LDA predicts that RuCoNiCu2Al5 (Amm2) has a density of states N(E) averaged over approximately E_F ± 0.4 eV of 0.337 states/eV per atom and a largest atomic spin magnetic moment of 0.000 μ_B.

BEEF-vdW gives a neutral platinum vacancy defect (v_Pt) in Pt2RhB (Pmmn) (32-atom supercell) a density of states N(E) averaged over approximately E_F ± 0.4 eV of 0.697 states/eV per atom.